rev-vdW-DF2//r²SCAN+rVV10 predicts that the reaction GeH4(g) → GeH3* + H* (dissociative adsorption) at two neighbouring atoms of a step's edge (bare Si and bare Si) on otherwise H-passivated Si(001)-2×1 surface with non-rebonded SB steps (surface supercell of 4.73 nm²) (remark: not checked against measurements) has an E$_{ads}$ of the unreacted molecule (negative = bound) of -0.21 eV and a product energy referenced to the separated reactants of -2.41 eV.